Computed values

1. O diffusion along the (21-31) twin boundary in hcp Ru: PBEsol (remark: the same calculation in r2SCAN missed its lab check) migration activation energy Em of the O interstitial along [-12-1-3] 0.58 eV, migration barrier of the interstitial O (in the plane, perpendicular to [-12-1-3]) 1.75 eV